{"formula": "Br5ClHfK2", "sg": "#107", "xc": "r2SCAN+rVV10", "volume per atom [Å³ per atom]": 31.2}